First-principles data

LiHfZr2 [Pmm2], at 1.5 GPa / PBEsol / volume per atom: 20.5 Å³/atom
rhombohedral Sn2Ge2SSe3 [R-3m] / PBE (remark: without LO-TO splitting) / ω_max(Γ): 207 cm⁻¹
AlGaO3, freestanding sheet / PBEsol / frequency of the lowest Γ-point optical mode (negative values denote imaginary frequencies): 60.67 cm⁻¹
orthorhombic CSi7 [Amm2], -0.5% uniaxial deformation along [010] / PBE / DOS near EF (about ±0.2 eV): 0.090 states/eV per atom
rhombohedral Al2Zn3Pt3 [R3m] / PET-OMAD-S (machine-learned potential) / enthalpy of formation: -0.46 eV atom⁻¹
trigonal VS2 (vanadium(IV) sulfide) [P-3m1] / PBE+D3(BJ) / elastic stiffness coefficient c13: 18.18 GPa / elastic stiffness coefficient c33: 57.60 GPa / elastic stiffness coefficient c44: 26.84 GPa / νH: 0.183
tetragonal SnPbSSe [P4/mmm] / r2SCAN / enthalpy of formation: -0.53 eV atom⁻¹
orthorhombic TiTa2HfSi4 [Pmm2] / rev-vdW-DF2 (remark: doubtful: it includes the strain energy of another functional's geometry) / enthalpy of formation: -0.34 eV atom⁻¹
rhombohedral YAlO3 (yttrium monoaluminate) [R-3c] / PBE (remark: doubtful: it includes the strain energy of another functional's geometry) / E − E(Pm-3m): -115.6 meV/atom
TiPdSi2 [P21/m], +1.6% biaxial strain in the (100) plane, other dimensions held / PBE / calculated energy gap: 0.00 eV
ZrSe2, sheet, +1.5% uniaxial strain in its plane, at right angles to a shortest lattice vector / PET-MAD-S 1.6+D3(BJ) (machine-learned potential) / E(ε) − E(0): 1.968 meV/atom / uniaxial stress (tension positive): 0.997 N/m
tetragonal NbBiSe4 [P-4m2] / LDA (remark: doubtful) / DOS near EF (about ±0.2 eV): 0.344 states/eV per atom
bazirite (barium zirconium trisilicate) / PET-MAD-S 1.6+D3(BJ) (machine-learned potential) / volume per atom: 14.2 Å³/atom
hexagonal SnCu2Au [P-6m2] / PET-OMat-S (machine-learned potential) / volume per atom: 18.1 Å³/atom
ZrSSe, freestanding sheet, +0.5% in-plane biaxial strain / PBE (remark: doubtful) / ionisation energy: 5.99 eV
orthorhombic ZnMnTa [Ama2] / r2SCAN / DOS near EF (about ±0.4 eV): 0.795 states/eV per atom
orthorhombic WMoO5 [Amm2] / r2SCAN / enthalpy of formation: -2.14 eV atom⁻¹
rhombohedral ordered Al0.2Sc0.8N [R-3m] / HSE06 / calculated energy gap: 1.18 eV
rhombohedral AuSbSSe [R3m], 1 GPa / HSE06@PBE / calculated energy gap: 0.86 eV
monoclinic NiPdGe2 [P21/m], -1.5% uniaxial deformation along [010] / LDA / volume per atom: 14.2 Å³/atom
MgSiN2 [R-3m] / PBE / frequency of the lowest Γ-point optical mode (negative values denote imaginary frequencies): 272.6 cm⁻¹
orthorhombic Al8EuCa [Cmmm] / PBE / DOS near EF (about ±0.2 eV): 0.347 states/eV per atom / spin polarization near the Fermi level: 17.00 % / maximum atom-resolved spin moment: 6.543 μB
tetragonal Au2Hf [I4/mmm] / PBEsol / frequency of the lowest Γ-point optical mode (negative values denote imaginary frequencies): 100.2 cm⁻¹
MnAgAl2 [P4/mmm] / r2SCAN / DOS near EF (about ±0.2 eV): 0.361 states/eV per atom / average Fermi velocity: 6.027 10⁵ m/s / spin polarization near the Fermi level: 3.87 % / maximum atom-resolved spin moment: 2.834 μB